compound	space group	case	functional	result
NiCu3	No. 12	+2.25% isotropic strain within the (001) plane	DFT (PBEsol)	N(E) within ~0.2 eV of EF 0.521 states/eV per atom; E_strain 6.329 meV atom⁻¹; average in-plane normal stress (+ tensile, − compressive) 3.957 GPa
W2Ir3Cu3	No. 115	P = 15 GPa	DFT (PBEsol)	N(E) within ~0.2 eV of EF 0.866 states/eV per atom